Simulation summary

With PBEsol, we obtain for pseudomorphic Pd on clean TaC(100) (remark: the same calculation in r2SCAN+rVV10 missed its lab check on wetting) an energy per atom to add ML 1, referenced to strain-free bulk metal (negative if wetting) of 0.19 eV, an energy change per atom on transferring metal from its unstrained bulk to monolayer 2 of 0.10 eV, an energy change per atom on transferring metal from its unstrained bulk to monolayer 3 of 0.06 eV, a Δγ for the first monolayer, bulk-metal reference of 0.31 J/m² and an adsorption energy per atom of the first monolayer, free-atom reference (positive = exothermic) of 4.25 eV.
Calculations on an O atom (neighbours Ga at 1.78 Å (which has 4 O), Zn at 1.92 Å (4 O), Zn at 1.95 Å (5 O); 2.55 Å from the defect) at an O vacancy holding one H (charge -1; as H on metal; the missing O was bonded to 2 In, 1 Ga and 1 Zn; nearest metals Zn at 1.7 Å, Ga at 1.7 Å, In at 2.0 Å, In at 2.3 Å and Zn at 3.2 Å) in a-InGaZnO4 cooled at a rate of 3 × 10¹² K/s with LAK ΔSCF on r2SCAN geometries (remark: not checked against measurements; a learned potential made the glass; it may ionize in a larger cell; metals trap two of the electrons, and in HSE06 such forms are almost never as stable as charge +1; without the cell's charged background, about 0.2 eV higher per unit of positive charge) yield a core-electron binding energy shift ΔCEBE of O 1s from the O mean in the defect-free film of -0.56 eV.
Calculations on a C atom (bonded to 3 H and C) of intact adsorbed BuNH2 on Ru(0001), with a quarter layer of O in hcp hollows (2×2) (coverage 0.99 per nm²) with PBEsol ΔSCF on r2SCAN+rVV10 geometries (remark: not checked against measurements; the hole is probably overscreened in this small cell) yield a core-level C 1s binding-energy shift (relative to C bonded to 3 H and C in gaseous BuNH2, after adding the adsorbate-free surface's work function) of -0.73 eV.
With PBEsol (partly with r2SCAN force constants) + T-matrix and Boltzmann transport, we obtain for F on O's site in alpha-Al2O3 (space group R-3c) (charge -1, F relaxed off the site, like an interstitial beside a vacancy, no free-carrier scattering, 1e20 defects/cm³) (remark: the same calculation in r2SCAN missed its lab check on dopants that give free carriers; the defect's scattering is probably a little low) an average rate of phonon scattering by defects at 2 THz of 12 ns⁻¹, an average rate of phonon scattering by defects at 3 THz of 300 ns⁻¹, an average rate of phonon scattering by defects at 4 THz of 210 ns⁻¹, an average rate of phonon scattering by defects at 6 THz of 150 ns⁻¹, an average rate of phonon scattering by defects at 8 THz of 140 ns⁻¹ and an average rate of phonon scattering by defects at 12 THz of 170 ns⁻¹.
Calculations on interstitial titanium in CoSi2 (space group Fm-3m) with RPBE on r2SCAN geometries (remark: not checked against measurements) yield a solution energy of Ti relative to bulk Ti of -1.05 eV.
Calculations on the appearance of F⁺ from gaseous ReF6 under electron impact (co-products: ReF5 + 2 e⁻) with r2SCAN-D4//ωB97X-D3(BJ) (remark: not checked against measurements) yield a thermodynamic threshold (T = 0 K) of 21.98 eV.
Calculations on an O atom (bonded to 1 Ga and 3 Zn; 2.94 Å from the defect) at interstitial H (charge -1; as H on metal; nearest metals Zn at 1.7 Å, Zn at 1.8 Å, Zn at 2.6 Å, Zn at 3.3 Å and Zn at 3.3 Å) in amorphous oxide of Ga and Zn in the atomic ratio 1:5 with HSE06 on r2SCAN geometries (remark: such values missed their lab check; a learned potential made the glass; usually not the lowest form at this charge) yield a ¹⁷O quadrupolar coupling constant C_Q of -3.27 MHz.
With HSE06, we obtain for cerium incorporated on the silicon sublattice in β-Si3N4 a nearest-neighbour Ce–N distance, charge state -3 of 2.16 Å and an off-center displacement of Ce (charge state -3) of 0.30 Å.
Calculations on the decomposition of adsorbed cyclic CH(SiH2)CHCHCHCH to adsorbed cyclopentadienyl and adsorbed SiH2 on the silicon-terminated (011) surface of RhSi in the MnP structure (axes ordered b < a < c) with optB88-vdW//rev-vdW-DF2 (remark: not checked against measurements) yield a ΔE of reaction with adsorbates at infinite separation of 0.53 eV.
Calculations on the reaction O-H* + SiMe3(NMe2) → O-SiMe3* + HNMe2 (first ligand exchange) on AlN(10-10), with one OH on each top Al and one H on each top N (0.93 nm² cell) with r2SCAN+rVV10 yield a R(H-N) in the transition-state geometry, new bond of 1.05 Å, a R(Si-O) in the transition-state geometry, new bond of 2.42 Å, a R(O-H) in the transition-state geometry, bond broken of 1.77 Å, a R(Si-N) in the transition-state geometry, bond broken of 1.87 Å and a lower limit of the transition-state imaginary frequency of 128 1/cm.
With detailed balance with unit sticking on rev-vdW-DF2, we obtain for SiI3N(C(CH3)(NCH3))(CH3) on the Ni-terminated δ-Ni2Si(100) surface (b < a < c) (remark: this method missed its lab check on binding energies; a lower, chelated state may have been missed; some starts fell apart, so it may be short-lived) a log10(kd/s⁻¹) for desorption at 200 °C of -0.3, a log10(kd/s⁻¹) for desorption at 300 °C of 3.3 and a log10(kd/s⁻¹) for desorption at 400 °C of 5.8.
Calculations on a Zn atom (bonded to 4 O; 2.32 Å from the defect) at interstitial H (charge +1; as a hydroxyl; nearest metals Zn at 2.3 Å, Zn at 2.4 Å, In at 2.6 Å, In at 2.6 Å and In at 2.8 Å) in a-InGaZnO (In:Ga:Zn = 3:1:2) with r2SCAN (remark: not checked against measurements; a learned potential made the glass; without the cell's charged background, about 0.2 eV higher per unit of positive charge; with the core hole its sign may differ) yield an initial-state contribution to the Zn 1s binding energy shift from the average over Zn atoms in the defect-free film of 0.33 eV and a defect-induced initial-state shift in the Zn 1s binding energy of the same atom of 0.30 eV.